Simulation summary

[HSE06] anticotunnite sodium monosulfide(010) surface, 8.6-Å-thick slab: VBM depth below vacuum = 4.62 eV
[PBEsol] chalcopyrite magnesium germanium diarsenide(110) surface, 10.6-Å-thick slab: VBM depth below vacuum = 5.22 eV